Simulation summary

| Crystal | System | Theory | Remark | Relative energy of the final state, referenced to the neutral passivated site and a Si$_{0.75}$Ge$_{0.25}$ VBM hole [eV] |
|---|---|---|---|---|
| Ge2Si≡Si• center near the interface of HfO$_2$/SiO$_2$ with Si$_{0.75}$Ge$_{0.25}$(001) coherently strained to Si | 0.6 Å into the Si0.75Ge0.25 from interface 4, the lower (001) face of Si0.75Ge0.25 against SiO2, total charge +1, reaction: Si-H → bare Si + H on a nearby anion | HSE06 | one path at one site in one model; the products have a lower arrangement; this method missed its lab check | 1.57 |